Computed values

Calculations on GdP5 (P21/m) with r²SCAN yield an average net Bader charge per Gd atom of 1.79 e and an average net Bader charge per P atom of -0.36 e. Calculations on Mg3NiAg2 (P4/mmm) with r²SCAN yield an average net Bader charge per Mg atom of 1.55 e, an average net Bader charge per Ni atom of -1.80 e and an average net Bader charge per Ag atom of -1.43 e. With r²SCAN+rVV10, we obtain for Rb3LaCe2S6 (C2/m) an average net Bader charge per Rb atom of 0.80 e, an average net Bader charge per La atom of 1.92 e, an average net Bader charge per Ce atom of 1.89 e and an average net Bader charge per S atom of -1.35 e. With r²SCAN, we obtain for TiV5Mo2 (I4/mmm) an average net Bader charge per Ti atom of 0.91 e, an average net Bader charge per V atom of 0.24 e and an average net Bader charge per Mo atom of -1.07 e. Calculations on Ag5AuSn (C2/c) with r²SCAN yield an average net Bader charge per Ag atom of 0.01 e, an average net Bader charge per Au atom of -0.41 e and an average net Bader charge per Sn atom of 0.36 e. With r²SCAN, we obtain for 6H-Ba3SmRu2O9 an average net Bader charge per Ba atom of 1.61 e, an average net Bader charge per Sm atom of 2.15 e, an average net Bader charge per Ru atom of 1.94 e and an average net Bader charge per O atom of -1.21 e. With r²SCAN+U, we obtain for Cr2PaSbO8 (I-4m2) an average net Bader charge per Cr atom of 1.99 e, an average net Bader charge per Pa atom of 3.04 e, an average net Bader charge per Sb atom of 2.18 e and an average net Bader charge per O atom of -1.15 e. With r²SCAN+rVV10, we obtain for C11H19Cl2NO3RuS2 (P-1) an average net Bader charge per Cl atom of -0.63 e. Calculations on Sr2Co2O5 (P1) with r²SCAN+U yield an average net Bader charge per Sr atom of 1.61 e, an average net Bader charge per Co atom of 1.58 e and an average net Bader charge per O atom of -1.27 e. With r²SCAN, we obtain for SrAlF5 (P212121) an average net Bader charge per Sr atom of 1.76 e, an average net Bader charge per Al atom of 2.64 e and an average net Bader charge per F atom of -0.88 e. With r²SCAN+rVV10, we obtain for C8H16Cl2N2OPtS (P-1) an average net Bader charge per Cl atom of -0.53 e. With r²SCAN, we obtain for Sc3CuAu2In3 (P-62m) an average net Bader charge per Sc atom of 1.59 e, an average net Bader charge per Cu atom of -0.81 e, an average net Bader charge per Au atom of -1.76 e and an average net Bader charge per In atom of -0.15 e. Calculations on MgRh2P2 (I4/mmm) with r²SCAN yield an average net Bader charge per Mg atom of 1.67 e, an average net Bader charge per Rh atom of -0.46 e and an average net Bader charge per P atom of -0.37 e. With r²SCAN+rVV10, we obtain for Cs2CuNbTe4 (Fddd) an average net Bader charge per Cs atom of 0.79 e, an average net Bader charge per Cu atom of 0.15 e, an average net Bader charge per Nb atom of 1.33 e and an average net Bader charge per Te atom of -0.76 e. Calculations on CoAsTe (Pbca) with r²SCAN yield an average net Bader charge per Co atom of 0.16 e, an average net Bader charge per As atom of -0.12 e and an average net Bader charge per Te atom of -0.04 e. Calculations on LaAu2InGe (P4/nmm) with r²SCAN yield an average net Bader charge per La atom of 1.65 e, an average net Bader charge per Au atom of -1.00 e, an average net Bader charge per In atom of 0.35 e and an average net Bader charge per Ge atom of 0.00 e. With r²SCAN+U, we obtain for Rb4AgNp3O12 (Im-3m) an average net Bader charge per Rb atom of 0.86 e, an average net Bader charge per Ag atom of 0.93 e, an average net Bader charge per Np atom of 2.82 e and an average net Bader charge per O atom of -1.07 e. Calculations on SrNi2Fe2O7 (I4/mmm) with r²SCAN+U yield an average net Bader charge per Sr atom of 1.66 e, an average net Bader charge per Ni atom of 1.37 e, an average net Bader charge per Fe atom of 1.94 e and an average net Bader charge per O atom of -1.18 e. With r²SCAN, we obtain for Fe2HfSi (Cmcm) an average net Bader charge per Fe atom of -0.38 e, an average net Bader charge per Hf atom of 1.52 e and an average net Bader charge per Si atom of -0.76 e. With r²SCAN+U, we obtain for CaNiAs2O7 (P21/c) an average net Bader charge per Ca atom of 1.67 e, an average net Bader charge per Ni atom of 1.41 e, an average net Bader charge per As atom of 2.84 e and an average net Bader charge per O atom of -1.25 e. With r²SCAN, we obtain for Ca2CeTaN4 (P2/m) an average net Bader charge per Ca atom of 1.41 e, an average net Bader charge per Ce atom of 1.86 e, an average net Bader charge per Ta atom of 2.42 e and an average net Bader charge per N atom of -1.77 e. Calculations on Cu2Au3 (I4/mmm) with r²SCAN yield an average net Bader charge per Cu atom of 0.38 e and an average net Bader charge per Au atom of -0.25 e. With r²SCAN, we obtain for Sc6Ge2SiSe3 (C2/m) an average net Bader charge per Sc atom of 1.62 e, an average net Bader charge per Ge atom of -1.83 e, an average net Bader charge per Si atom of -1.86 e and an average net Bader charge per Se atom of -1.40 e. With r²SCAN, we obtain for Ba2IrAuZn6 (Fm-3m) an average net Bader charge per Ba atom of 1.26 e, an average net Bader charge per Ir atom of -1.41 e, an average net Bader charge per Au atom of -1.35 e and an average net Bader charge per Zn atom of 0.04 e.